DFT results

Q: What does PET-MAD-S 1.6 (machine-learned potential) give for ordered Si0.5Ge0.125Sn0.375 (space group P2) (uniaxial [001] strain of +2.4%)?
A: The total energy per atom referenced to zero strain is 3.097 meV/atom and the σ_uniaxial (tensile > 0) is 1.650 GPa.

Q: What does r²SCAN give for ordered AlP0.75As0.25 (space group P-4m2) (+2% (001) biaxial strain)?
A: The total energy per atom referenced to zero strain is 6.811 meV/atom and the mean in-plane normal stress in the tension-positive convention is 2.543 GPa.

Task: estimate the GGA-PBEsol result for Be4CdS2Se3 (space group Imm2) (uniaxial [010] strain of -1.5%).
Answer: total energy per atom referenced to zero strain 1.498 meV/atom and σ_uniaxial (tensile > 0) -1.838 GPa

Task: estimate the optB88-vdW result for hexagonal Si2Y (uniaxial [0001] strain of +1.6%) (remark: doubtful).
Answer: total energy per atom referenced to zero strain 1.712 meV/atom

Task: estimate the r²SCAN result for β-N4Si3 (+1.5% (0001) biaxial strain).
Answer: total energy per atom referenced to zero strain 8.484 meV/atom and mean in-plane normal stress in the tension-positive convention 8.562 GPa

Task: estimate the GGA-PBEsol result for scheelite-type O4ScV (space group I41/a) (+1% (110) biaxial strain).
Answer: total energy per atom referenced to zero strain 0.823 meV/atom and mean in-plane normal stress in the tension-positive convention 1.309 GPa

Q: What does r2SCAN+D4 give for Sr2CaGaN3 (space group P4/mmm) (+3.6% shear strain between [110] and [001])?
A: The total energy per atom referenced to zero strain is 2.427 meV/atom and the tangential stress is 1.188 GPa.

Task: estimate the PET-OMAD-S (machine-learned potential) result for Sr4GeTeI2 (space group P2/m) (+3% uniaxial strain along [100]).
Answer: total energy per atom referenced to zero strain 3.445 meV/atom and σ_uniaxial (tensile > 0) 0.983 GPa